Computed values

When the gas-phase dissociative ionization e⁻ + MoCpH → MoCp⁺ + H + 2 e⁻ is calculated with B2GP-PLYP-D3(BJ)//ωB97X-D3(BJ) (remark: not checked against measurements; a ground state's spin is unsure), the minimum energy thermochemically required for the reaction at 0 K is 8.81 eV.
We ran PBE0-D3(BJ)//ωB97X-D3(BJ) on the gas-phase dissociative electron attachment e⁻ + ZrCl(OEt) → Zr(OEt) + Cl⁻ (remark: not checked against measurements; a ground state's spin is unsure) and found that its minimum energy thermochemically required for the reaction at 0 K is 1.80 eV.
When the electron-attachment-induced cleavage of vapor-phase IrCl2(OH) into neutral IrCl(OH) and the atomic chlorine anion is calculated with r²SCAN-D4//ωB97X-D3(BJ) (remark: not checked against measurements; a ground state's spin is unsure), the minimum energy thermochemically required for the reaction at 0 K is -0.68 eV.
We ran ωB97M-V//ωB97X-D3(BJ) on the gas-phase dissociative ionization e⁻ + SiH3(OMe) → SiH2(OMe) + H⁺ + 2 e⁻ (remark: not checked against measurements) and found that its minimum energy thermochemically required for the reaction at 0 K is 17.39 eV.
When the gas-phase ion-pair formation e⁻ + PhOMe → OPh⁻ + CH3⁺ + e⁻ (parent molecule: anisole) is calculated with r²SCAN-D4//ωB97X-D3(BJ) (remark: not checked against measurements), the minimum energy thermochemically required for the reaction at 0 K is 10.41 eV.
We ran r²SCAN-D4//ωB97X-D3(BJ) on the gas-phase dissociative ionization e⁻ + Al(nBu)Cl2 → AlCl2 + nBu⁺ (rearranged) + 2 e⁻ (remark: not checked against measurements) and found that its minimum energy thermochemically required for the reaction at 0 K is 10.23 eV.
When the gas-phase ion-pair formation e⁻ + CoCp → Co⁺ + Cp⁻ + e⁻ is calculated with B2GP-PLYP-D3(BJ)//ωB97X-D3(BJ) (remark: not checked against measurements), the minimum energy thermochemically required for the reaction at 0 K is 8.57 eV.
We ran ωB97M-V//ωB97X-D3(BJ) on the electron-attachment-induced cleavage of vapor-phase ZnCl(OH) into neutral Zn(OH) and the atomic chlorine anion (remark: not checked against measurements) and found that its minimum energy thermochemically required for the reaction at 0 K is 0.92 eV.
When the gas-phase electron-impact dissociative ionization CH2SH + e⁻ → H⁺ + H2CS + 2e⁻ (parent molecule: sulfanylmethyl radical) is calculated with PBE0-D3(BJ)//ωB97X-D3(BJ) (remark: not checked against measurements), the minimum energy thermochemically required for the reaction at 0 K is 15.64 eV.
When the gas-phase dissociative ionization e⁻ + VMe2 → VMe⁺ + CH3 + 2 e⁻ is calculated with B2GP-PLYP-D3(BJ)//ωB97X-D3(BJ) (remark: not checked against measurements; a structure keeps a stray imaginary mode), the minimum energy thermochemically required for the reaction at 0 K is 9.05 eV.
When the gas-phase ion-pair formation e⁻ + GaMe3(OH2) → GaMe2(OH2)⁺ + CH3⁻ + e⁻ is calculated with CCSD(T)//ωB97X-D3(BJ) (remark: not checked against measurements), the minimum energy thermochemically required for the reaction at 0 K is 8.38 eV.
When the dipolar dissociation (DD) channel e⁻ + Zn(GeH3)Cl → Cl⁻ + [Zn(GeH3)]⁺ + e⁻ (gas phase) is calculated with r²SCAN-D4//ωB97X-D3(BJ) (remark: not checked against measurements), the minimum energy thermochemically required for the reaction at 0 K is 8.00 eV.
When the gas-phase dissociative ionization e⁻ + InBr3(SMe2) → InBr3 + Me2S⁺ + 2 e⁻ is calculated with ωB97M-V//ωB97X-D3(BJ) (remark: not checked against measurements), the minimum energy thermochemically required for the reaction at 0 K is 9.66 eV.
We ran ωB97M-V//ωB97X-D3(BJ) on the gas-phase ion-pair formation e⁻ + GaH2(OMe) → GaH(OMe)⁺ + H⁻ + e⁻ (remark: not checked against measurements) and found that its minimum energy thermochemically required for the reaction at 0 K is 9.65 eV.
We ran CCSD(T)//ωB97X-D3(BJ) on the reaction BHCl(g) + e⁻ → BH⁻(g) + Cl(g) (remark: not checked against measurements) and found that its minimum energy thermochemically required for the reaction at 0 K is 4.18 eV.
When the gas-phase dissociative ionization e⁻ + ZrCpBr3 → ZrBr3 + Cp⁺ + 2 e⁻ is calculated with r²SCAN-D4//ωB97X-D3(BJ) (remark: not checked against measurements), the minimum energy thermochemically required for the reaction at 0 K is 12.25 eV.
We ran PBE0-D3(BJ)//ωB97X-D3(BJ) on the gas-phase dissociative electron attachment e⁻ + SiMeI2 → SiMeI⁻ + I (remark: not checked against measurements) and found that its minimum energy thermochemically required for the reaction at 0 K is 0.89 eV.
We ran ωB97M-V//ωB97X-D3(BJ) on the gas-phase dissociative ionization e⁻ + HfEtCl3 → HfEtCl2⁺ (rearranged) + Cl + 2 e⁻ (remark: not checked against measurements) and found that its minimum energy thermochemically required for the reaction at 0 K is 12.16 eV.
We ran PBE0-D3(BJ)//ωB97X-D3(BJ) on the gas-phase dissociative electron attachment e⁻ + c-C4HF7 → C4HF6⁻ (SMILES F[C]1C(F)C(F)(F)C1(F)F) + F (parent molecule: heptafluorocyclobutane) (remark: not checked against measurements) and found that its minimum energy thermochemically required for the reaction at 0 K is 2.17 eV.
When the reaction WClBr3(g) + e⁻ → WBr3⁻(g) + Cl(g) is calculated with CCSD(T)//ωB97X-D3(BJ) (remark: not checked against measurements), the minimum energy thermochemically required for the reaction at 0 K is 1.70 eV.
When the gas-phase dissociative ionization e⁻ + AlCpCl → AlCl⁺ + Cp + 2 e⁻ is calculated with B2GP-PLYP-D3(BJ)//ωB97X-D3(BJ) (remark: not checked against measurements), the minimum energy thermochemically required for the reaction at 0 K is 10.73 eV.
We ran ωB97M-V//ωB97X-D3(BJ) on the gas-phase dissociative electron attachment e⁻ + CHFClBr → CFClBr + H⁻ (remark: not checked against measurements) and found that its minimum energy thermochemically required for the reaction at 0 K is 3.36 eV.
When the gas-phase dissociative electron attachment e⁻ + Co(CO)2(NO)(NH3) → Co(CO)2(NH3) + NO⁻ is calculated with B2GP-PLYP-D3(BJ)//ωB97X-D3(BJ) (remark: not checked against measurements; spin-contaminated), the minimum energy thermochemically required for the reaction at 0 K is 2.06 eV.
When the gas-phase dissociative ionization e⁻ + TeCl(NCO) → Te(NCO)⁺ + Cl + 2 e⁻ is calculated with B2GP-PLYP-D3(BJ)//ωB97X-D3(BJ) (remark: not checked against measurements), the minimum energy thermochemically required for the reaction at 0 K is 11.15 eV.
We ran ωB97M-V//ωB97X-D3(BJ) on the gas-phase dissociative ionization e⁻ + GaCl2(OiPr) → GaCl2 + OiPr⁺ (rearranged) + 2 e⁻ (remark: not checked against measurements) and found that its minimum energy thermochemically required for the reaction at 0 K is 9.25 eV.
When the gas-phase ion-pair formation e⁻ + SnCl2(NMe2) → SnCl(NMe2)⁺ + Cl⁻ + e⁻ is calculated with ωB97M-V//ωB97X-D3(BJ) (remark: not checked against measurements; a structure keeps a stray imaginary mode), the minimum energy thermochemically required for the reaction at 0 K is 6.49 eV.
When the gas-phase dipolar dissociation e⁻ + W(CO)3(NH3) → W(CO)2(NH3)⁻ + CO⁺ + e⁻ is calculated with B2GP-PLYP-D3(BJ)//ωB97X-D3(BJ) (remark: not checked against measurements), the minimum energy thermochemically required for the reaction at 0 K is 16.21 eV.
When the gas-phase dissociative electron attachment e⁻ + Co(EtCp) → Co⁻ + EtCp is calculated with B2GP-PLYP-D3(BJ)//ωB97X-D3(BJ) (remark: not checked against measurements), the minimum energy thermochemically required for the reaction at 0 K is 2.01 eV.
We ran r²SCAN-D4//ωB97X-D3(BJ) on the gas-phase dissociative ionization e⁻ + BMe2(NH3) → BMe2⁺ + NH3 + 2 e⁻ (remark: not checked against measurements) and found that its minimum energy thermochemically required for the reaction at 0 K is 6.96 eV.
When the gas-phase electron-impact dissociative ionization SiF2(OH) + e⁻ → F⁺ + SiF(OH) + 2e⁻ is calculated with r²SCAN-D4//ωB97X-D3(BJ) (remark: not checked against measurements), the minimum energy thermochemically required for the reaction at 0 K is 22.32 eV.
We ran r²SCAN-D4//ωB97X-D3(BJ) on the gas-phase dissociative ionization e⁻ + GaHMe2 → GaHMe⁺ + CH3 + 2 e⁻ (remark: not checked against measurements) and found that its minimum energy thermochemically required for the reaction at 0 K is 9.52 eV.
When the reaction HfClBr3(g) + e⁻ → HfBr3⁺(g) + Cl(g) + 2e⁻ is calculated with PBE0-D3(BJ)//ωB97X-D3(BJ) (remark: not checked against measurements), the minimum energy thermochemically required for the reaction at 0 K is 12.72 eV.